Simulation summary

Calculations on tetragonal Ga$_{4}$NP$_{2}$Sb [P$\bar{4}$m2, No. 115] with SevenNet-l3i5 (machine-learned potential) yield a ΔH$_{f}$ of -0.13 eV/atom.
With GGA-PBEsol, we obtain for rhombohedral BaCaCuAl [R3m, No. 160] a N(E) within ~0.2 eV of E$_{F}$ of 0.847 states/eV per atom, a mean Fermi velocity ⟨v$_{F}$⟩ of 3.101 10⁵ m/s, a Voigt–Reuss–Hill shear modulus of 7.63 GPa, a Hill Young's modulus E$_{H}$ of 20.22 GPa, a second-order elastic constant C$_{11}$ of 38.87 GPa and a second-order elastic constant C$_{12}$ of 15.11 GPa.
Calculations on monoclinic K$_{3}$AgZn$_{2}$Se$_{4}$ [Cm, No. 8] with BLYP yield a theoretical lowest direct bandgap of 1.412 eV.
With r²SCAN, we obtain for monoclinic Cr$_{2}$Ta$_{2}$C$_{3}$ [C2/m, No. 12] (+3% (010) biaxial strain) a distance from Cr to its farthest first-shell neighbor of 2.020 Å and a strain perpendicular to the (010) plane of -1.398 %.